crystal; symmetry; functional; mean atomic volume [A^3/atom]
Ba4P2S; I-42d; r2SCAN+rVV10; 32
La4AsO2; Pnma; r2SCAN+rVV10; 22